Simulation summary

Formula, Case, Functional, Computed band-gap energy [eV]
SbBiSeTe2, "sheet, two layers, turned 180°, Te over Te", HSE06, 0.90